Calculated properties

Within r2SCAN+D3(BJ), MgHg3ZnTe5 (R3m) (remark: doubtful: it includes the strain energy of another functional's geometry) is found to have a ΔH_f of -0.4 eV atom⁻¹.